Computed values

Task: estimate the DFT (r2SCAN) result for CoCN2 (P6_3/mmc).
Answer: B0 177 GPa